DFT results

DFT (r2SCAN) predicts that Sr3HfTi2O9 (P4/mmm) has a calculated smallest direct gap of 2.536 eV.

EAM (force field) predicts that intermetallic Fe2CoPtNi4 (Pmm2, orthorhombic) (+3% uniaxial strain along [010]) has an energy relative to the unstrained cell of 2.907 meV/atom and a uniaxial stress, positive in tension of 2.883 GPa.

PET-OMAD-S (machine-learned potential) gives VWGeSi3 (Amm2, orthorhombic) (remark: without LO-TO splitting) a highest zone-center phonon of 407 cm-1.

CHGNet 0.3.0 (machine-learned potential) predicts that TiBiFe2O6 (titanium bismuth iron oxide) (R3, rhombohedral) has a volume of 12.1 Å³/atom.

DFT (PBEsol) gives GaBAsSb (R3m, rhombohedral) a formation energy of 0.07 eV/atom.

DFT (LDA) gives HfSn3S2Se6 (P3m1, trigonal) (-0.8% biaxial strain in the (0001) plane) an electron effective mass of 0.44 m_e.

DFT (PBE) gives AuAg2In (P-6m2) a formation energy of 0.02 eV/atom.

DFT (r2SCAN) predicts that Pb3Sn2S5 (lead tin sulfide) (C2/m, monoclinic) (+1.12% shear strain between [100] and [010]) has a mean distance to the nearest neighbour of 2.816 Å and a longest distance from Sn to its first shell of neighbours of 3.280 Å.

PET-OMat-S (machine-learned potential) predicts that ordered GeS0.2Se0.8 (R-3m, rhombohedral) has a shear modulus (Hill average) of 32.92 GPa, a Young's modulus (Hill average) of 81.35 GPa, an elastic constant C11 of 93.19 GPa, an elastic constant C12 of 24.78 GPa, an elastic constant C13 of 37.08 GPa and an elastic constant C33 of 77.45 GPa.

DFT (PBEsol) gives intermetallic MnFe3 (Pmm2, orthorhombic) (-0.8% biaxial strain in the (010) plane) a lattice constant a of 2.418 Å, a lattice constant b of 3.872 Å, a lattice constant c of 4.184 Å, a density of 9.431 g/cm³, a mean distance to the nearest neighbour of 2.384 Å and a shortest distance from Mn to its first shell of neighbours of 2.386 Å.

DFT (PBEsol) gives GaAlAsP (Pmm2, orthorhombic) (at 1.5 GPa) (remark: without LO-TO splitting) a highest zone-center phonon of 433 cm-1.

DFT (PBE) predicts that ordered InSb0.5As0.5 (Pmm2, orthorhombic) has a density of 5.367 g/cm³, a mean distance to the nearest neighbour of 2.757 Å, a lattice constant a of 4.541 Å, a lattice constant b of 4.541 Å, a lattice constant c of 19.19 Å and a mean distance from the Sb site to its 4 nearest neighbours of 2.841 Å.

DFT (PBEsol) predicts that a sheet of VO2 (vanadium oxide) (on the lattice of NbO2) (remark: without LO-TO splitting) has a highest zone-center phonon of 707 cm-1.

MACE-MPA-0 (machine-learned potential) gives intermetallic NiCu2Al3 (P-3m1, trigonal) an elastic constant C44 of 38.48 GPa, a Poisson's ratio (Hill average) of 0.365, a longitudinal speed of sound in a polycrystal of 5.840 km/s, a transverse speed of sound in a polycrystal of 2.692 km/s and an elastic Debye temperature of 387.5 K.

DFT (PBEsol) gives Ru2VN3 (ruthenium vanadium nitride) (P-6, hexagonal) a density of 8.259 g/cm³, a mean distance to the nearest neighbour of 1.964 Å, a lattice constant a of 5.015 Å, a lattice constant c of 2.724 Å and a mean distance from the Ru site to its first shell of neighbours of 2.054 Å.

DFT (PBE) gives intermetallic Co2Ir (I4/mmm, tetragonal) (remark: not the ground state) a density of 14.07 g/cm³, a mean distance to the nearest neighbour of 2.518 Å, a lattice constant a of 2.629 Å and a mean distance from the Ir site to its 12 nearest neighbours of 2.617 Å.

DFT (LDA) predicts that Pb3HfNb2O9 (lead hafnium niobium oxide) (Cmmm, orthorhombic) (+2% biaxial strain in the (100) plane) has a volume of 13.3 Å³/atom.

DFT (PBE) gives ZrTaVSi6 (zirconium tantalum vanadium silicide) (P2, monoclinic) (+1.5% uniaxial strain along [010]) a density of states within about 0.2 eV of the Fermi level of 0.292 states/eV per atom, an energy relative to the unstrained cell of 3.854 meV/atom and a uniaxial stress, positive in tension of 5.641 GPa.

PBE+U gives CsLi3Fe4F12 (cesium lithium iron fluoride) (Pm, monoclinic) a lattice constant a of 5.587 Å, a lattice constant b of 8.174 Å, a lattice constant c of 5.589 Å and a β of the conventional cell of 90.70 °.

DFT (LDA) gives ordered Mg0.5Hg0.5O (P3m1, trigonal) a volume of 13.9 Å³/atom.

DFT (PBEsol) gives intermetallic MnFeNi6 (P4/mmm, tetragonal) (+2.4% biaxial strain in the (110) plane) a magnetic moment of 1.25 μB/atom.

DFT (r2SCAN) gives TiGeSiO6 (P2, monoclinic) a shortest distance from Si to its first shell of neighbours of 1.614 Å and a longest distance from Si to its first shell of neighbours of 1.620 Å.

DFT (r2SCAN) gives WTiO4 (tungsten titanium oxide) (Cmmm, orthorhombic) (remark: doubtful: it includes the strain energy of another functional's geometry) a formation energy of -2.62 eV/atom.

DFT (LDA) gives AuAlSe2 (P-3m1) a calculated band gap of 0.00 eV.

DFT (PBEsol) gives FeCoB (iron cobalt boride) (Ima2, orthorhombic) a lattice constant a of 4.148 Å, a lattice constant b of 4.976 Å, a lattice constant c of 4.968 Å, a density of 8.136 g/cm³, a mean distance to the nearest neighbour of 2.104 Å and a shortest distance from B to its first shell of neighbours of 2.074 Å.

DFT (PBEsol) predicts that C15 CaPd2 (Fd-3m) has a volume of 18.3 Å³/atom.

MACE-MPA-0 (machine-learned potential) predicts that Ti (P6/mmm, hexagonal) (+1.6% biaxial strain in the (11-20) plane) has a lowest optical phonon at the zone centre (negative if imaginary) of 81.95 cm⁻¹.

MACE-MPA-0 (machine-learned potential) predicts that intermetallic FeCo5Pd2 (P3m1, trigonal) (remark: without LO-TO splitting) has a highest zone-center phonon of 244 cm-1.

DFT (PBE) predicts that Pb2ZrHfO6 (lead zirconium hafnium oxide) (P4/mmm, tetragonal) has a volume of 14.5 Å³/atom.

DFT (PBEsol) predicts that Cu2CdSnO4 (copper cadmium tin oxide) (P-3m1, trigonal) (at 4 GPa) has a volume of 13.9 Å³/atom.

PBE+rVV10L predicts that HfTi2N3 (P-3m1) has a density of states within about 0.2 eV of the Fermi level of 0.358 states/eV per atom.

GW (G0W0@PBEsol) predicts that ordered MgSe0.75Te0.25 (P3m1, trigonal) (+1.6% uniaxial strain along [1-100], other dimensions held) has a calculated band gap of 2.84 eV.